Task: estimate the DD-PBE0 on HSE06 geometries result for an Au_Zn center in wurtzite ZnO in P6_3mc (charge 0, spin 1/2, about Cs symmetry, nucleus: Zn with 4 O at 1.95 to 2.02 Å, 2.97 Å from the atom with the most spin, mean of 2 alike).
Answer: ⁶⁷Zn electric quadrupole coupling e²qQ/h 9.95 MHz and net unpaired spin inside the atomic Voronoi polyhedron 0.007 electrons